First-principles data

crystal & system & method & remark & smallest bond length d(N–Al) [Å] & maximum bond distance r$_{max}$(N–Al) [Å] & d(N–Hf_ads) [Å] \\
\hline
clean AlN(10$\bar{1}$0) slab & surface N atom (bonded to 3 Al, and to Hf of the adsorbate; 0.1 Å above the adsorbate-free surface's top heavy atom) beside adsorbed HfCp(NMe2)3 (with a ligand detached from its metal), coverage 0.59 per nm² & r2SCAN+rVV10 & partly dissociated, with a bond stretched by over 18%; at best metastable, as a reacted form is lower & 1.86 & 1.91 & 2.37 \\